Simulation summary

Compound	Symmetry	System	Method	Mean distance to the nearest neighbour [Å]	Shortest distance from Sb to its first shell of neighbours [Å]	Longest distance from Sb to its first shell of neighbours [Å]
GeSb2Te4 (GST124)	R3m, No. 160	+2% biaxial strain in the (0001) plane, other dimensions held	r2SCAN+rVV10	2.987	3.005	3.195